Within r²SCAN, Ca3Y3N5 (space group P-1, No. 2) is found to have an avg. Bader charge (Ca) of 1.41 e, an avg. Bader charge (Y) of 1.89 e and an avg. Bader charge (N) of -1.98 e. CsCrPuO6 (space group Imma) was studied in r2SCAN+U, where its Cs 5p PDOS per atom integrated over occupied states equals 5.9, its occupied Cs 5p band centre relative to EF equals -7.26 eV, its Cr 3d PDOS per atom integrated over occupied states equals 3.9, its occupied Cr 3d band centre relative to EF equals -3.72 eV, its Pu 6d PDOS per atom integrated over occupied states equals 1.6 and its occupied Pu 6d band centre relative to EF equals -4.39 eV.